DFT results

Crystal & System & Functional & Remark & Result \\
\hline
Au at the Σ13 (510) symmetric tilt grain boundary about [001] in bcc Mo & one solute atom per 0.76 nm² & r²SCAN & not checked against measurements & free-surface segregation energy from a substitutional site in bulk Mo (negative if bound) (solute at its most stable site on either fracture surface) -2.68 eV \\
indium segregated at the Mo(110)∥Si-terminated 3C-SiC(111) coincidence interface & one solute atom per 0.84 nm², matched at 6:5 surface cells, rotated by 19.5°, SiC strained by 2.3% and 0.2% & r²SCAN & not checked against measurements; an idealized interface, with no sites tried inside the SiC; includes a transfer of charge that parted faces wouldn't have & free-surface segregation energy from a substitutional site in bulk Mo (negative if bound) (solute on the SiC fracture surface) -2.23 eV \\